rs-MgO (16-f.u. supercell, 4 Mg replaced with Be), one quasi-random cell, stress-free / DFT (LDA) (remark: not checked against measurements) / total energy referenced to 0.75 NaCl-type MgO plus 0.25 wurtzite-type BeO 300.7 meV per formula unit